First-principles data

TiLaSi in #129 by DFT (r2SCAN) → density 5.226 g/cm³, mean distance to the nearest neighbour 2.820 Å, lattice constant a 4.165 Å, lattice constant c 7.872 Å, mean distance from the Ti site to its 8 nearest neighbours 2.802 Å
Ni5Ta in #189, ε_[0001] = -4.5%, uniaxial by optB86b-vdW → volume 11.4 Å³/atom
Cu2ZnGeSe2S2 in C2 by hybrid DFT (HSE06) → energy of formation -0.53 eV/atom
Ce2N2S in P-3m1 by DFT (PBEsol) → energy of formation -1.77 eV/atom